First-principles data

Within r2SCAN+rVV10//rev-vdW-DF2, the surface reaction Mo(NH₂)F(ads) + H(ads) → Mo(NH₂)(ads) + HF(ads) on Mo/N-terminated β-Mo₂N(001) (remark: this method puts whole depositions too far uphill) is found to have a Δ_rE for separately adsorbed species of 2.24 eV.
Within r2SCAN on HSE06 geometries, the V_Ga–Si_Ga pair in IGZO (InGaZnO₄) in P2/m, #10 (Ga and Zn ordered in rows, charge -1, spin 1/2, about C1 symmetry, nucleus: Si with 4 O at 1.60 to 1.68 Å, part of the defect, 5.35 Å from the atom with the most spin) (remark: this charge is never the stable one) is found to have a spin-up minus spin-down electron count in the atom's Voronoi cell of 0.000 electrons.
gaseous Al(N(CH3)2)2(HCOO) was studied in ωB97X-D3(BJ), where its permanent dipole moment equals 1.24 D.
An ordered alloy with Ga on 1 of 16 Si sites in Si in Fd-3m (neutral Si15Ga cell of symmetry F-43m, in shear on (111) along [11-2], other stresses relaxed) was studied in r2SCAN, where its shear stress (true) at 1.4% applied shear strain equals 0.57 GPa, its shear stress (true) at 3.5% applied shear strain equals 1.42 GPa, its shear stress (true) at 7% applied shear strain equals 2.90 GPa, its shear stress (true) at 10.5% applied shear strain equals 4.34 GPa, its shear stress (true) at 14% applied shear strain equals 5.66 GPa and its shear stress (true) at 17.5% applied shear strain equals 6.74 GPa.
the gas-phase reaction Sn(NEtMe)4 → Sn(NEtMe)3 + NEtMe was studied in r2SCAN-D4//PBE0-D3(BJ) (remark: not checked against measurements), where its ΔH_diss(298 K) of the bond equals 186.3 kJ mol⁻¹.
gaseous PbF4 (name: lead tetrafluoride) was studied in CCSD(T)//ωB97X-D3(BJ) (remark: not checked against measurements), where its vertical ionization energy equals 14.97 eV, its adiabatic ionization energy equals 13.77 eV, its EA (vertical) equals 3.17 eV, its electron affinity E(optimized neutral) − E(optimized anion) equals 3.85 eV and its E(neutral) − E(anion) at the anion's equilibrium geometry equals 4.67 eV.
substitutional tungsten on an niobium site in a-Ni₆₀Nb₄₀ (site-averaged) was studied in RPBE on r2SCAN geometries (remark: not checked against measurements; a learned potential made the glass; only 2 sites gave a value; sites were chosen for an easy hop of the host's atom), where its defect-pair binding energy with a neighbouring V_Nb (positive: attractive, negative: repulsive) equals -0.12 eV and its vacancy exchange barrier with a neighboring Nb vacancy equals 1.26 eV.
Within r2SCAN+rVV10, single lead adatom on a suspended pristine graphene membrane (relaxed adsorption geometry) is found to have a net atomic charge of Pb from Bader analysis of 0.10 e, a Hirshfeld spin moment of Pb of 1.67 μ_B, a N↑ − N↓ of 2 μ_B and a shortest Pb–C interatomic distance of 2.88 Å.
As_Si in β-silicon nitride was studied in HSE06 (remark: the host's gap may be too narrow; this method missed its lab check), where its (+/−) transition level above the valence band equals 3.13 eV, its (+/−) transition level below the conduction band equals 2.63 eV, its (−/3−) transition level above the valence band equals 4.90 eV and its (−/3−) transition level below the conduction band equals 0.87 eV.
grain-boundary S in fcc Cu (Σ9 asymmetric tilt, planes (111)/(1̄1̄5), axis [11̄0]) (1 solute atom per 1.00 nm²) was studied in r2SCAN (remark: this method missed its lab check), where its segregation energy at the most stable site, relative to a substitutional site in bulk Cu (negative = favorable segregation) equals -0.65 eV.
YNi4Si in Cmmm (with the a axis shorter than b) was studied in RPBE (remark: not checked against measurements), where its EPC constant λ equals 0.269, its λ_tr along the a axis equals 0.267, its transport electron-phonon coupling constant λ_tr along b equals 0.278, its c-axis transport electron–phonon coupling constant equals 0.257 and its logarithmic average phonon frequency ω_log equals 19.3 meV.
the entrance-channel complex of the gas-phase Al(CH₃)₃ + c-(OSiH₂OSiH₂OSiH₂) → Al(OSiH₂OSiH₂OSiH₂CH₃)(CH₃)₂ reaction (singlet; second reactant: a molecular model of a siloxane ring of three Si; surface modeled: silica) was studied in ωB97X-D3(BJ), where its Si-C internuclear distance for the bond formed in going from reactants to products equals 3.23 Å and its Mayer bond order of the Si–C bond formed in the reaction equals 0.07.
rutile-phase TiO₂ containing 1 Ca and 2 Ta in place of Ti atoms per 16 formula units (most stable ordering identified (P1), optimized at zero stress, undistorted rutile axes labeled so that a ≤ b) was studied in PBEsol on r2SCAN+rVV10 geometries (remark: this method missed its lab check; the rutile cell can't hold a distortion that may lower it), where its optical dielectric constant ε_opt (E ∥ a) equals 6.77, its high-frequency dielectric constant along b equals 6.75 and its optical permittivity ε_∞ along c equals 7.87.
Ca/Ti co-substituted wurtzite AlN with cation-site fractions of 12.5% Ca and 12.5% Ti (zero external stress, random alloy modelled by one Al₃₆Ca₆Ti₆N₄₈ SQS, no domain walls) was studied in r2SCAN+rVV10 (remark: not checked against measurements), where its elastic stiffness coefficient c11 (Voigt notation) equals 310 GPa, its elastic stiffness coefficient c12 (Voigt notation) equals 141 GPa, its elastic stiffness coefficient c13 (Voigt notation) equals 116 GPa, its elastic stiffness coefficient c33 (Voigt notation) equals 266 GPa and its elastic stiffness coefficient c44 (Voigt notation) equals 95 GPa.
Within detailed balance with unit sticking on optB88-vdW//rev-vdW-DF2, CH₃CH₂CH₂CH₃ on Mo(110) (remark: the same calculation in rev-vdW-DF2 missed its lab check on binding energies) is found to have a log10 of the thermal desorption rate constant k_des in s⁻¹ at 200 °C of 9.8, a log10 of the thermal desorption rate constant k_des in s⁻¹ at 300 °C of 10.8 and a log10 of the thermal desorption rate constant k_des in s⁻¹ at 400 °C of 11.4.
Within r2SCAN with a full core hole, an O atom (neighbours Zn at 1.98 Å (which has 5 O), In at 2.02 Å (5 O), In at 2.15 Å (6 O); 3.02 Å from the defect) at an O vacancy (charge 0; the missing O was bonded to 2 In and 1 Ga; nearest metals Ga at 1.6 Å, In at 1.9 Å, In at 2.6 Å, Zn at 2.7 Å and Zn at 2.9 Å) in a-InGaZnO (In:Ga:Zn = 2:1:1) (broadening = 1 eV, energy calibrated to expt. ZnO peak) (remark: such values missed their lab check; a learned potential made the glass) is found to have an E_onset (O K-edge, σ = 0.25 Mb) of 530.51 eV, an O K-edge XAS centroid (528–548 eV) of 538.68 eV, a photon energy of the 1st of 3 absorption maxima at the oxygen K edge of 533.4 eV, an O K-edge photoabsorption peak location (no. 2 of 3) of 537.8 eV and an oxygen K-edge NEXAFS peak position (3rd peak out of 3) of 541.3 eV.